DFT results

Within transition-state theory on HSE06-D3(BJ)//r2SCAN+rVV10, the reaction Sn-O-H* + GaMe3 → Sn-O-GaMe2* + CH4 (next cycle's ligand exchange; following O-H* + SnCl4 → O-SnCl3* + HCl and then O-SnCl3* + H2O → O-SnCl2(OH)* + HCl and then O-SnCl2(OH)* + H2O → O-SnCl(OH)2* + HCl and then O-SnCl(OH)2* + H2O → O-Sn(OH)3* + HCl; the grafted Sn is bonded to one O and one OH of the surface) on α-cristobalite SiO2(101) surface with 4.9 single silanol groups/nm² (in-plane supercell area of 1.63 nm²) (remark: r2SCAN+rVV10 missed its lab check on barriers; the starting surface has a lower form) is found to have a log10 surface reaction rate constant (s⁻¹, from the adsorbed state, 300 °C) of 5.8 and a log10 surface reaction rate constant (s⁻¹, from the adsorbed state, 400 °C) of 6.7.